DFT results

[r2SCAN meta-GGA] KCaCrO4F (C2/c, no. 15): net magnetization = 0.0 μ_B/atom
[r2SCAN meta-GGA] Ti5VC3N3 (C2/m, no. 12) (remark: the magnetic order is undecided): net magnetization = 0.0 μ_B/atom
[r2SCAN+rVV10] MgGa2S4 (Fd-3m, no. 227): net magnetization = 0.0 μ_B/atom
[r2SCAN+rVV10] GeSiTe3 (R-3, no. 148): net magnetization = 0.0 μ_B/atom
[r2SCAN meta-GGA] Hf6ON2 (P-31m): net magnetization = 0.0 μ_B/atom
[r2SCAN+U] CuTa2O6 (Pbcn, no. 60): net magnetization = 0.0 μ_B/atom
[optB86b-vdW] BiIn2Te4 (R-3m, no. 166): net magnetization = 0.0 μ_B/atom
[vdW-DF-cx] W2Os2N (R-3m, no. 166): net magnetization = 0.0 μ_B/atom
[r2SCAN+rVV10] Rb2CdGeTe4 (I-42m, no. 121): net magnetization = 0.0 μ_B/atom
[HSE06 hybrid DFT] MgMnMo3O8 (P63mc) (remark: the magnetic order is undecided): net magnetization = 0.0 μ_B/atom
[r2SCAN meta-GGA] ordered LiAg2AsTe0.5S3.5 (Pm, no. 6): net magnetization = 0.0 μ_B/atom
[r2SCAN meta-GGA] RbCu2TaTe4 (Pma2, no. 28): net magnetization = 0.0 μ_B/atom